α-cristobalite SiO2(101) with 4.9 OCH3 per nm², one impact of a neutral 25 eV Ar atom, incident along the normal, on a line that passes 2.00 Å from H 1.9 Å above the top and 1.51 Å from H 0.6 Å above the top, slab at 0 K, depths below the host's highest atom, negative above it | r2SCAN molecular dynamics (remark: the total energy wasn't well conserved; one trajectory, not a mean) | kinetic energy of the slab (at 37.5 fs) 1.97 eV | kinetic energy of the slab (at 44 fs) 2.97 eV | kinetic energy of the slab (at 66.1 fs) 5.74 eV | kinetic energy of the slab (at 93 fs) 6.58 eV | kinetic energy of the slab (at 103.2 fs) 9.43 eV | kinetic energy of the slab (at 171.6 fs) 5.80 eV
polar-face SiO2/4H-SiC structure with one Si atom near the interface replaced by V, 1.3 Å into the 4H-SiC from interface 2, the C face, (000-1), of 4H-SiC against SiO2, at a site bonded to 4 C | HSE06 (remark: one site in one model; shallow levels aren't counted) | stable charge with the Fermi level at the VBM of 4H-SiC 1 e | stable charge with the Fermi level at the CBM of 4H-SiC -1 e
an O vacancy near the interface of amorphous Al2O3 on monolayer MoS2, 1.5 Å into the amorphous Al2O3 from interface 1, total charge +2, reaction: H in the O vacancy + H on a nearby anion → the vacancy + H2 | r2SCAN+rVV10 (remark: one path at one site in one model; may include a change elsewhere in the stack; the products have a lower arrangement; not checked against measurements) | reverse barrier 0.69 eV | reaction energy (final less initial state) 0.74 eV
amorphous HfAl2O5, one Kr atom, at one cell's bottleneck, in a ring of 1 Al, 4 Hf and 5 O atoms, centred 1.61 Å from the nearest atom of the undisturbed glass, closest contact Kr to Al 2.43 Å | r2SCAN+rVV10 (remark: not checked against measurements; a learned potential made the glass; bonds of the glass change; a lower path may be missing) | barrier to permeation (highest point of the easiest path through the glass, relative to the free gas) 7.59 eV | barrier to diffusion (highest point of the easiest path through the glass, relative to the lowest site) 5.86 eV | zero-point correction to the barrier to permeation 0.03 eV
4H-SiC (space group P63mc), carbon–scandium defect pair (C_i–Sc_Si), on the quasi-cubic site of Si, net spin 0 μB at charge +1 and 1 μB at charge 0 | DD-r2SCAN (remark: such barriers missed their lab check, and real ones can be far lower) | Marcus capture barrier (electron capture at charge +1) 0.42 eV | Marcus capture barrier (hole capture at charge 0) 0.31 eV
adlayer of cod on Al/Cu-terminated η2-CuAl(001) (axes b < c < a), 1.48 nm² cell, cod: 1,5-cyclooctadiene | rev-vdW-DF2 (remark: at best metastable in rev-vdW-DF2; a forced packing, past saturation) | work function (4.7 per nm²) 4.04 eV | mean Bader charge per adsorbate (4.7 per nm²) -0.90 e
a 4-layer stack of GaS in AbbA BaaB AccA CaaC stacking, sites lettered from the bottom, anions in capitals | rev-vdW-DF2 with spin-orbit coupling (remark: not checked against measurements) | share of the conduction band minimum on layer 1 from the bottom 20 % | share of the conduction band minimum on layer 2 from the bottom 32 % | share of the conduction band minimum on layer 3 from the bottom 30 % | share of the conduction band minimum on layer 4 from the bottom 18 %
hydroxylated wurtzite ZnO(0001) (5.6 bridging OH/nm²), surface O atom (bonded to 3 Zn, and to Sn of the adsorbate; level with the adsorbate-free surface's top heavy atom) beside the adsorbed product of the step O-H* + SnMe4 → O-SnMe3* + CH4, coverage 0.92 per nm² | r2SCAN+rVV10 (remark: the slab has an unscreened polarization field; the product may have lower forms) | shortest bond length O-Zn 2.11 Å | longest bond length O-Zn 2.21 Å | bond length O-Sn (to the adsorbate) 1.97 Å
bare CoSi2(111), ending in a Si-Co-Si trilayer, surface Si atom (bonded to 3 Co and 3 Si, and to Cl of the adsorbate; 0.1 Å below the adsorbate-free surface's top heavy atom; one of 3 alike) beside reacted SnCl4 (split into Cl2Sn (on Co and Si) and 2 × Cl (on Co and Si)), coverage 0.91 per nm² | PBEsol ΔSCF on r2SCAN+rVV10 geometries (remark: its lab check passed, but had no case like this; other products may be lower) | core-level Si 2p3/2 binding energy (from the Fermi level, calibrated to one measured line) 99.83 eV | core-level Si 2p3/2 binding-energy shift (relative to the substrate's own line) 0.25 eV
the aqueous oxidation of the Si-Si bond of Si(BH3⁻)(SiH3)(OH)-SiH3 (a cluster model of silicon with boron) by peracetic acid, 3 further explicit waters, etchant at 1 mol/L, one-step oxidation | ωB97M-V/SMD//B3LYP-D4 (remark: this method missed its lab check) | electronic energy of the transition state relative to the separated reactants (2 Si-O bonds form, Si-Si breaks, O-O breaks and 2 H transfers) 39.8 kJ/mol
the aqueous cleavage of the Si-N bond of Si(NH2)2-NH in the ring Si(NH2)2NH(SiH2NH)3 (a cluster model of silicon nitride) by water, 3 further explicit waters, in pure water, associative path | LC-ωPBE-D3(BJ)/SMD//B3LYP-D4 (remark: this method missed its lab check; in ωB97M-V/SMD it lies below a neighboring minimum, so is no barrier from that side) | Gibbs energy of the third transition state relative to the separated reactants (H transfer, 25 °C) 31.9 kJ/mol
diamond (C), boron interstitial defect, net spin 0 μB at charge +1 and 1 μB at charge 0, in a metastable form at charge +1 | DD-r2SCAN + one-dimensional multiphonon theory with HSE06 coupling (remark: other routes probably dominate; such values missed their lab check badly, and real capture can be far faster) | direct multiphonon capture cross-section at 300 K (hole capture at charge 0) 4.4e-23 cm²
metathesis reaction Sn(CH3)4 + Si2H6 → SnH(CH3)3 + CH3SiH2SiH3 in the gas phase | transition-state theory with Eckart tunneling on PW6B95-D3(BJ)//ωB97X-D3(BJ) (remark: not checked against measurements) | log10 of the rate constant in cm³ molecule⁻¹ s⁻¹ (100 °C, high-pressure limit) -47.0 | log10 of the rate constant in cm³ molecule⁻¹ s⁻¹ (200 °C, high-pressure limit) -40.0 | log10 of the rate constant in cm³ molecule⁻¹ s⁻¹ (300 °C, high-pressure limit) -35.5 | log10 of the rate constant in cm³ molecule⁻¹ s⁻¹ (400 °C, high-pressure limit) -32.3
CaF2 bulk (space group Fm-3m), etch reaction CaF2(s) + 2 pyridine(g) → CaF2(py)2(g) (py = pyridine) | ωB97M-V//r2SCAN+rVV10 (remark: only r2SCAN+rVV10 has a lab check's verdict) | overall reaction energy per atom removed 2.53 eV
Ir(1,5-cyclooctadiene)* + O* → Ir(cyclo[CCH2CH2CHCHCH2CH2CH])* + OH* on the Ir(100) surface, cod: 1,5-cyclooctadiene | rev-vdW-DF2 (remark: this method puts whole depositions too far uphill) | reaction energy (each species adsorbed separately) -0.27 eV
zinc-blende GaAs (space group F-43m), As on Ga's site next to C on As's site, charge +1, atom: C with 1 As at 2.01 Å and 3 Ga at 2.12 Å, part of the defect | PBEsol ΔSCF on r2SCAN geometries (remark: such values missed their lab check; one k-point can split like atoms by about 0.3 eV; less sure, as charge may have moved towards the hole) | core-level C 1s binding-energy shift (relative to C on As's site at charge -1) 1.19 eV
MoCo2B4 (space group Immm), (100) top surface, current in that plane and perpendicular to [010], single crystal with fully diffuse surfaces | r2SCAN + a Boltzmann size-effect model (remark: not checked against measurements; its bulk resistivity comes from a calculation that missed its lab check) | thin-film resistivity at 295 K (5 nm thick) 35.2 μΩ cm | thin-film resistivity at 295 K (10 nm thick) 26.4 μΩ cm | thin-film resistivity at 295 K (20 nm thick) 21.2 μΩ cm
amorphous In-Ga-Zn oxide (In:Ga:Zn = 1:3:6), Ga atom (bonded to 4 O; 3.96 Å from the defect) at an O vacancy holding one H (charge +1; as H on metal; the missing O was bonded to 4 Zn; nearest metals Zn at 2.0 Å, Zn at 2.0 Å, Zn at 2.9 Å, Zn at 2.9 Å and Zn at 3.3 Å) | r2SCAN (remark: not checked against measurements; a learned potential made the glass; without the cell's charged background, about 0.2 eV higher per unit of positive charge; with the core hole its sign may differ) | initial-state Ga 1s binding-energy shift (relative to its element's mean in the defect-free film) -0.27 eV | initial-state Ga 1s binding-energy shift (relative to the same atom without the defect) 0.00 eV
gas-phase protolysis Sb(N(CH3)2)3 + N2H4 → Sb(N(CH3)2)2(NH2NH) + HN(CH3)2 | ωB97X-D3(BJ) | activation entropy at 298 K and 1 bar (from separated reactants, singlet path) -180.9 J/(mol K) | zero-point contribution to the activation enthalpy (from separated reactants, singlet path) -4.2 kJ/mol
monoclinic HfO2 (space group P21/c), In on Hf's site next to interstitial Cu, in its lowest form at each charge | r2SCAN (remark: not checked against measurements) | transition level above valence band (+1/0) 2.09 eV | pressure coefficient of the transition level's height above the valence band (+1/0) -5 meV/GPa | pressure coefficient of the transition level's depth below the conduction band (+1/0) 10 meV/GPa
reaction Mo((CH3)3CN)2(N(CH3)2)2* → Mo(CH3C(CH2)(CH3)N)((CH3)3CN)(N(CH3)2)2* + H* on Si-terminated tetragonal MoSi2(112) precovered with 4.8 CH3 per nm², 1.65 nm² cell | optB88-vdW//rev-vdW-DF2 (remark: the same calculation in rev-vdW-DF2 missed its lab check on clean surfaces' barriers; the surface itself rearranges; the layer rearranges into a higher form than its reference, and a lower one may exist) | activation barrier from the adsorbed reactant 2.72 eV | energy of the transition state relative to the gas-phase reactant 1.85 eV
hydroxylated bixbyite In2O3(111) with 3.4 bridging OH/nm², reaction OH* + H2S → SH* + H2O (surface group's replacement), 1.78 nm² cell | RPBE//r2SCAN+rVV10 (remark: not checked against measurements) | adsorption energy before reaction (negative if bound) -0.04 eV
surface-hydroxylated m-ZrO2(-111) (4.5 OH_br/nm²), O atom (bonded to C, and to Zr of the surface; accepting an H bond from O) of intact adsorbed CF3COOH, coverage 0.75 per nm² | HSE06 ΔSCF on r2SCAN+rVV10 geometries (remark: not checked against measurements; at best metastable, as a reacted form is lower; a bond of the surface opens) | core-level O 1s binding-energy shift (relative to O bonded to C in gaseous CF3COOH) -3.43 eV
beta-Ga2O3, lithium substitutional on gallium, charge +1, spin 3/2, on the Ga site with 4 O at a mean 1.84 Å, about Cs symmetry, nucleus: Ga with 4 O at 1.82 to 1.89 Å, 3.54 Å from the atom with the most spin, mean of 2 alike | HSE06 (remark: the ground state is unsure) | net spin on the atom (in its Voronoi cell) -0.006 electrons | net s spin on the atom (in its PAW sphere) -0.005 electrons | net p spin on the atom (in its PAW sphere) -0.010 electrons | net d spin on the atom (in its PAW sphere) 0.005 electrons
InAs, cadmium substitutional on indium, charge -1, no free-carrier scattering, 1e20 defects/cm³ | PBEsol (partly with r2SCAN force constants) + T-matrix and Boltzmann transport (remark: the same calculation in r2SCAN missed its lab check on dopants that give free carriers; the defect's scattering is probably a little low; the host's gap nearly or wholly closes in this functional) | mean phonon-defect scattering rate (0.5 THz) 0.020 ns⁻¹ | mean phonon-defect scattering rate (1 THz) 1.4 ns⁻¹ | mean phonon-defect scattering rate (1.5 THz) 21 ns⁻¹ | mean phonon-defect scattering rate (2 THz) 22 ns⁻¹
non-crystalline In-Ga oxide of metal composition In:Ga = 3:1, O atom (bonded to 3 In and 1 Ga; 1.95 Å from the defect) at an O vacancy (charge +2; the missing O was bonded to 3 In and 1 Ga; nearest metals In at 1.9 Å, In at 2.2 Å, Ga at 2.4 Å, In at 2.6 Å and In at 3.3 Å) | LAK on r2SCAN geometries (remark: such values missed their lab check; a learned potential made the glass) | quadrupole coupling C_Q of ¹⁷O 2.70 MHz
cyclo[C(CH2CH3)(SiI3)CHCHCHCH]* → (EtCp)* + SiI3* on the Ni/Si-terminated NiSi(010) surface (axes b < a < c) | harmonic transition-state theory on r2SCAN+rVV10//rev-vdW-DF2 (remark: the same calculation in rev-vdW-DF2 missed its lab check on barriers; the surface itself rearranges) | log10 of the forward rate constant in s⁻¹ (200 °C) 5.5 | log10 of the forward rate constant in s⁻¹ (300 °C) 7.1 | log10 of the forward rate constant in s⁻¹ (400 °C) 8.2 | log10 of the reaction probability per collision from the gas (300 °C) 0.0
amorphous In-Ga-Zn oxide (In:Ga:Zn = 4:1:1), In atom (with a share of the trapped electrons; neighbours O at 2.06, 2.21, 2.25 and 2.29 Å; nearest metal In at 2.87 Å; 1.88 Å from the defect) at an O vacancy (charge 0; the missing O was bonded to 3 In and 1 Zn; nearest metals In at 1.9 Å, In at 2.2 Å, Zn at 2.5 Å, In at 2.6 Å and Ga at 3.2 Å) | HSE06 ΔSCF on r2SCAN geometries (remark: not checked against measurements; a learned potential made the glass) | core-level In 3d binding-energy shift (relative to its element's mean in the defect-free film) -0.67 eV
non-crystalline In-Zn oxide of metal composition In:Zn = 1:1, Zn atom (bonded to 3 O; to 4 O without the defect; 1.94 Å from the defect) at an O vacancy with one H 2.0 Å away (charge -1; as H on metal; the missing O was bonded to 1 In and 3 Zn; the metals nearest to the vacant site are In at 1.6 Å, Zn at 1.9 Å, Zn at 2.1 Å, Zn at 2.6 Å and Zn at 3.3 Å) | LAK on r2SCAN geometries (remark: such values missed their lab check; a learned potential made the glass; it may ionize in a larger cell; metals trap two of the electrons, and in HSE06 such forms are almost never as stable as charge +1) | quadrupole coupling C_Q of ⁶⁷Zn -30.4 MHz
α-Al2O3(0001), chlorinated, with terminal Cl and bridging OH coverages of 5.1 and 5.1 nm⁻², reaction O-H* + BCl3 → O-BCl2* + HCl (first ligand exchange), 1.37 nm² cell | r2SCAN+rVV10 (remark: not checked against measurements) | adsorption energy before reaction (negative if bound) -0.22 eV | reaction energy (from the separated reactants to the separated products, at the best site found) 0.94 eV
non-crystalline In-Zn oxide of metal composition In:Zn = 5:1, In atom (bonded to 6 O; 3.92 Å from the defect) at an O vacancy holding two H (charge 0; as two H on metals; the missing O was bonded to 3 In; nearest metals In at 1.8 Å, In at 2.2 Å, In at 2.3 Å, In at 3.1 Å and In at 3.3 Å) | LAK on r2SCAN geometries (remark: such values missed their lab check, which had only other elements; a learned potential made the glass; includes a lasting rearrangement of the glass) | quadrupole coupling C_Q of ¹¹⁵In 82 MHz
the aqueous cleavage of the Si-O bond of Si(CH3)(OH)2-OSiH3 (a cluster model of a low-k organosilicate) by OH⁻, no further explicit waters, etchant at 1 mol/L, associative path | LC-ωPBE-D3(BJ)/SMD//B3LYP-D4 (remark: this method missed its lab check; with so few waters the barrier may be far off) | Gibbs energy barrier at 25 °C (largest rise from the reactants or any minimum reached first) 61.2 kJ/mol | log10 of the Eyring rate per bond in s⁻¹ (25 °C, 1 mol/L of etchant) 2.1